SG4 predicts that In2Ga3AlAs6 (P-4m2, no. 115) has an enthalpy of formation of -0.22 eV per atom.